Simulation summary

(1 1 1)-oriented L12 TiPt3 surface
functional: r2SCAN
remark: on (111), with the saddle 0.58 eV below the gas
barrier to splitting gaseous H2S in r2SCAN: 0.00 eV

V5W4S in Cmcm
functional: r2SCAN
net moment: 0.00 μB per atom

AlGeAsO6 in Pmn21, interstitial F atom
functional: the study of a defect (r²SCAN, against HSE06's band edges)
defect's formation energy in mid-gap, under the growth that favours it: 5.87 eV
mid-gap cost of interstitial F from its element: 3.06 eV

GeSi7 in R-3m
functional: HSE06
calculated least direct gap: 1.07 eV
calculated band gap with spin-orbit coupling: 1.04 eV

RuIr3Sn8 in Pm-3m
functional: r2SCAN
density: 10.50 g/cm³
energy above competing phases: 37 meV/atom
cohesive energy: 4.71 eV/atom
states at Fermi level: 0.47 per eV per atom

pyrochlore Bi2Pt2O7
functional: HSE06
calculated band gap: 2.10 eV

Co2AuSe4 in Fd-3m
functional: r²SCAN+rVV10
energy of formation: -0.27 eV per atom

Al4Ge3O12 in P2/m
functional: r2SCAN
shear modulus: 116 GPa
Young's modulus: 292 GPa